First-principles data

gaseous ScH(OiPr)2 (name: hydridodiisopropoxoscandium) was studied in ωB97M-V without VV10//ωB97X-D3(BJ) (remark: not checked against measurements), where its electronic contribution to the mean static polarizability equals 18.5 Å^3.
A Ga atom (bonded to 4 O at 1.81 to 1.87 Å) (the highest in coupling of 3 such) in amorphous Ga-Zn oxide (Ga:Zn = 2:1) (defect-free, quenched sample 5) was studied in HSE06 on r²SCAN geometries (remark: such values missed their lab check; a learned potential made the glass), where its ⁷¹Ga quadrupole coupling C_Q (eQV_zz/h) equals 17.2 MHz.
Within HSE06 hybrid DFT, interstitial B in MgZn3Se4 (P-43m) (an ordered alloy) (remark: a lower state may be missing; the host's gap may be too narrow; this method missed its lab check) is found to have a (+3/+1) thermodynamic transition level above the valence band edge of 1.02 eV and a (+3/+1) thermodynamic transition level below the conduction band edge of 1.62 eV.
Within RPBE on rescaled r²SCAN geometries, F bound to the Pt vacancy in platinum dialuminide (Fm3̄m, cubic) (remark: not checked against measurements; the lowest interstitial has a host atom off its site, which may take a high barrier to reach; in the undisturbed crystal it would dissolve less, bind to vacancies more strongly and perhaps move faster) is found to have a log10 of the vacancy-to-host-atom ratio at which half of the fluorine is trapped at 100 °C of -23.2, a log10 of the vacancy-to-host-atom ratio at which half of the fluorine is trapped at 400 °C of -13.0 and a log10 of the vacancy-to-host-atom ratio at which half of the fluorine is trapped at 800 °C of -8.2.
a single Pt adatom on monolayer h-BN under 1.5% of biaxial tension was studied in rev-vdW-DF2 (remark: the same calculation in r2SCAN+rVV10 missed its lab check on barriers), where its hopping barrier along the easiest diffusion direction equals 0.744 eV.
Within DD-PBE0 on HSE06 geometries, substitutional Ni on the La site (Ni_{La}) in hexagonal lanthana (P3̄m1, trigonal) (charge -1, spin 1, about C3v symmetry, nucleus: O with 1 Ni at 2.00 Å and 3 La at 2.33 Å, 2.0 Å from the atom with the most spin) is found to have a Fermi contact hyperfine coupling a_iso of ¹⁷O of -18.0 MHz, a ¹⁷O anisotropic HFCC A_aniso (A∥ = A_iso + 2A_aniso) of -6.67 MHz, a CQ(¹⁷O) of -3.24 MHz and a N↑ − N↓ in the atom's Voronoi cell of 0.072 electrons.
Within CCSD(T)//ωB97X-D3(BJ), the gas-phase dissociation BCl2(Me-amd) → BCl(Me-amd) + Cl (Me-amd: N,N'-dimethylacetamidinato) (remark: not checked against measurements) is found to have a BDE(0 K) of 4.46 eV.
A N interstitial defect (Nᵢ) in α-aluminum oxide (R3̄c, rhombohedral) (spin-polarized, total moment 1 μB at charge state 0 and 0 μB at charge state -1, not the lowest-energy structure but a metastable one at charge state -1) was studied in r²SCAN + one-dimensional multiphonon theory with HSE06 coupling (remark: other routes probably dominate; such values missed their lab check badly, and real capture can be far faster), where its direct nonradiative multiphonon hole capture cross section at T = 300 K, initial charge state -1 equals 3e-18 cm².
Within HSE06 (partly with r²SCAN force constants) + T-matrix and Boltzmann transport, substitutional Pb on the C site (Pb_{C}) in 3C-silicon carbide (F4̄3m, cubic) (+3 charge state with 3 unpaired e⁻, excluding scattering by free carriers) (remark: the same calculation in r2SCAN missed its lab check on dopants that give free carriers; the defect's scattering is probably a little low; leaves out scattering by the defect's spin or reorientation; from a small supercell, whose images affect the defect strongly) is found to have a κL at 300 K with 1 × 10¹⁷ defects/cm³ of 537 W/(m·K), a lattice thermal conductivity at 300 K for a defect concentration of 1 × 10¹⁸ cm⁻³ of 514 W/(m·K), a lattice thermal conductivity at 300 K for a defect concentration of 1 × 10¹⁹ cm⁻³ of 388 W/(m·K) and a lattice contribution to the thermal conductivity at 300 K with 1 × 10²⁰ defects per cm³ of 150 W/(m·K).
Within LAK on r²SCAN geometries, an O atom (neighbours In at 2.11 Å (which has 6 O), In at 2.11 Å (4 O), In at 2.12 Å (5 O), In at 2.44 Å (6 O); 2.63 Å from the defect) at interstitial H (charge -1; as H on metal; nearest metals In at 1.8 Å, In at 1.9 Å, In at 3.0 Å, In at 3.4 Å and Zn at 3.7 Å) in a-In-Zn-O (cation ratio In:Zn = 2:1) (remark: such values missed their lab check; a learned potential made the glass; usually not the lowest form at this charge; includes a lasting rearrangement of the glass) is found to have a ¹⁷O C_Q of 2.96 MHz and a ηQ of 0.57.
Within r²SCAN ΔSCF on r²SCAN+rVV10 geometries, an F atom (in C2F3O2; bonded to C; one of 3 alike) of the adsorbed product of the step OH* + CF3COOH → O2CCF3* + H2O on hydroxylated rutile SnO2(110), with 4.7 terminal OH and 4.7 bridging OH per nm² (coverage 0.78 per nm²) (remark: its lab check passed, but had no case like this; the product may have lower forms) is found to have a F 1s BE (vs. E_vac of the adsorbate-free surface, one-point calibration to experiment) of 693.05 eV.
Within PBEsol (partly with r²SCAN force constants) + T-matrix and Boltzmann transport, Se on a lattice site (Se_{Si}) in silicon-I (uncharged) (remark: the same calculation in r2SCAN missed its lab check; rough, as its electronic state depends on the k-points; the force constants are rough; sensitive to a small gap between the defect's levels) is found to have a κL at 300 K with 1 × 10¹⁷ defects/cm³ of 131 W/(m·K), a lattice thermal conductivity at 300 K for a defect concentration of 1 × 10¹⁸ cm⁻³ of 127 W/(m·K), a lattice thermal conductivity at 300 K for a defect concentration of 1 × 10¹⁹ cm⁻³ of 105 W/(m·K) and a lattice contribution to the thermal conductivity at 300 K with 1 × 10²⁰ defects per cm³ of 58.2 W/(m·K).
Within HSE06-D3//r²SCAN+rVV10, B₂H₆ on α-cristobalite SiO₂ (101) with 4.9 F per square nanometre (coverage 0.61 × 10¹⁴ cm⁻², molecular state) (remark: not checked against measurements) is found to have an energy of adsorption, negative when adsorption is favorable of -0.27 eV.
a single Ni adatom at a B step (with a triangular microfacet) of Mg(0001) was studied in transition-state theory on PBEsol with r²SCAN+rVV10's prefactor (remark: the same calculation in r2SCAN+rVV10 missed its lab check on barriers; the adatom is metastable, as it's lower once it enters or rearranges the surface; only a scale, as the barrier is under 3 kT), where its Γ_hop per path on the terrace at 250 °C equals 1.7e+11 s⁻¹ and its Γ_hop per path on the terrace at 400 °C equals 3.1e+11 s⁻¹.
the aqueous cleavage of the Ti-O bond of Ti(OH)3-OTi(OH)3 (a cluster model of TiO2) by HF2⁻ (6 further explicit waters, etchant at 1 mol/L, a path on which the metal first binds the new group) was studied in B3LYP-D4/C-PCM (remark: this method missed its lab check; a lower path may exist; the metal has fewer neighbors than in many solids, so may react far more easily than its film; the metal may hold too few waters; ωB97M-V's barriers on metals are below measured ones; forms with a further bridge, which can be much lower, were left out), where its Gibbs energy change at 25 °C on going from the structure at the foot of the ωB97M-V barrier to the one at its top equals 40.2 kJ/mol.
Within r²SCAN on HSE06 geometries, a defect pair of substitutional C on the O site and substitutional Si on the Hf site (C_{O}–Si_{Hf}) in hafnia (Pca2₁, orthorhombic) (charge -1, spin 1/2, on the O site with 4 Hf at a mean 2.18 Å, about C1 symmetry, nucleus: O with 4 Hf at 2.11 to 2.29 Å, 2.75 Å from the atom with the most spin) (remark: this charge is never the stable one; the electron may be partly the host's own) is found to have a N↑ − N↓ in the atom's Voronoi cell of 0.034 electrons.